DFT results

r2SCAN run on monolayer of SnS-type Pb2SSe whose upper sublayer holds Pb and S and whose lower sublayer holds Pb and Se, optimized after seeding polar displacements (remark: not checked against measurements) finished: Z_eff per metal atom over its polar displacement = 4.3 e